AlZn2AgSe4 in I-4, No. 82 was studied in HSE06 hybrid DFT, where its energy of formation equals -0.8 eV per atom.